DFT results

According to PBEsol with spin-orbit coupling, 1L SnSiSSe (SnS-type, top Si/Se, bottom Sn/S) (initialized with a polar distortion and relaxed) (remark: not checked against measurements; another form is lower than the polar one) has a valence band maximum relative to the vacuum above (at 0.80 of the way from Γ to X) of -4.559 eV and a conduction band minimum relative to the vacuum above (at 0.81 of the way from Γ to Y) of -4.040 eV.
At the r2SCAN on HSE06 geometries level, a silver atom occupying a zinc lattice site paired with an indium atom occupying a zinc lattice site (Ag_Zn–In_Zn) in zincite (ZnO) (charge +1, spin 1/2, about C1 symmetry, nucleus: Ag with 4 O at 2.06 to 2.38 Å, part of the defect and with the most spin) shows a net spin on the atom (in its Voronoi cell) of 0.373 electrons.
According to HISS, a Zn vacancy with added 2 H near the interface of amorphous Al2O3 on ZnO(11-20) (2.3 Å from interface 1 on the ZnO side) (remark: one site in one model; shallow levels aren't counted) has a stable charge with the Fermi level at the VBM of ZnO of 2 e and a stable charge with the Fermi level at the CBM of ZnO of 0.00 e.
At the PBEsol ΔSCF on r2SCAN+rVV10 geometries level, a surface O atom (bonded to 3 Al, and to Si of the adsorbate; 2.6 Å below the adsorbate-free surface's top heavy atom) beside the adsorbed product of the step O-H* + SiH2(NEt2)2 → O-SiH2(NEt2)* + HNEt2 on chlorinated α-Al2O3(0001), with 5.1 terminal Cl and 5.1 bridging OH per nm² (coverage 0.73 per nm²) (remark: its lab check passed, but had no case like this; the product may have lower forms) shows a core-level O 1s binding energy (from the vacuum level of the adsorbate-free surface, calibrated to one measured line) of 538.76 eV and a core-level O 1s binding-energy shift (relative to the substrate's own line) of 0.72 eV.
According to r2SCAN molecular dynamics, one impact of a neutral 50 eV Ar atom on fluorinated monoclinic HfO2(-111), with 18.3 F per nm², after adding 6.1 HF per nm² (normally incident, aimed 1.12 Å from H at depth 2.2 Å and 0.58 Å from O at depth 2.9 Å, substrate temperature 0 K, depths relative to the highest substrate atom, negative above it) (remark: one trajectory, not a mean) has a distance from the projectile to its nearest atom (at 0.8 fs) of 3.26 Å, a distance from the projectile to its nearest atom (at 5 fs) of 2.92 Å, a distance from the projectile to its nearest atom (at 9.2 fs) of 2.71 Å, a distance from the projectile to its nearest atom (at 13.4 fs) of 2.64 Å, a distance from the projectile to its nearest atom (at 17.6 fs) of 2.74 Å and a distance from the projectile to its nearest atom (at 21.8 fs) of 2.60 Å.
At the r2SCAN level, a silicon atom occupying an indium lattice site paired with an indium-site vacancy (Si_In–V_In) in bixbyite In₂O₃ [Ia3̄] (charge -2, C1 symmetry, local vibrational mode: the highest of 4, mainly a stretch of O-Si) (remark: its lab check passed, but had no case like this) shows an isotope shift of the harmonic wavenumber (³⁰Si in place of ²⁸Si at the defect's Si) of -10.4 cm-1 and an isotope shift of the harmonic wavenumber (¹⁸O in place of ¹⁶O at an O 1.63 Å from the defect's Si) of -28.7 cm-1.
According to r2SCAN, tetragonal (P42/nmc) ZrO2 with La on 3.12% of the cation sites and V on 3.12% of the cation sites (stress-free, one quasi-random Zr30LaVO64 cell) (remark: not checked against measurements) has a mean optical permittivity of 5.09.
According to ωB97X-D3(BJ), the transition state of the gas-phase ligand exchange TaCp(CO)4 + AlH3 → TaH(CO)4 + AlH2Cp (singlet path, step 1 of 2) has a Al-C distance (bond that the reaction forms) of 2.28 Å and a Al-C Mayer bond order (bond that the reaction forms) of 0.49.